- YCu6Zn6 in Immm: r²SCAN plasma frequency ωp 4.62 eV, rms Fermi velocity ⟨v_F²⟩^(1/2) 5.39 ×10⁵ m/s, ρλ 13.8 ×10⁻¹⁶ Ω m², ωp,min 4.46 eV, largest principal plasma frequency 4.76 eV, ρλ along the most favorable axis 13.1 ×10⁻¹⁶ Ω m²
- Ru6MgSi5 in Immm, No. 71: r²SCAN plasma frequency ωp 5.60 eV, rms Fermi velocity ⟨v_F²⟩^(1/2) 8.72 ×10⁵ m/s, ρλ 14.4 ×10⁻¹⁶ Ω m², ωp,min 5.10 eV, largest principal plasma frequency 5.87 eV, ρλ along the most favorable axis 13.3 ×10⁻¹⁶ Ω m²
- In2Pt2Ba in P4/nmm, No. 129: r²SCAN plasma frequency ωp 4.44 eV, rms Fermi velocity ⟨v_F²⟩^(1/2) 5.88 ×10⁵ m/s, ρλ 15.5 ×10⁻¹⁶ Ω m², ωp,min 2.89 eV, largest principal plasma frequency 5.04 eV, ρλ along the most favorable axis 11.8 ×10⁻¹⁶ Ω m²
- Ga4IrRu2Sr in R-3m, No. 166: r²SCAN plasma frequency ωp 4.09 eV, rms Fermi velocity ⟨v_F²⟩^(1/2) 4.80 ×10⁵ m/s, ρλ 16.7 ×10⁻¹⁶ Ω m², ωp,min 0.98 eV, largest principal plasma frequency 4.96 eV, ρλ along the most favorable axis 11.4 ×10⁻¹⁶ Ω m²